DFT results

triclinic Br$_{5}$ClKMgSb (space group P1, triclinic) by OFR2 -> ΔH$_{mix}$ relative to KMgSbCl$_{6}$ (P312) and KMgSbBr$_{6}$ (P312) -0.462 meV per atom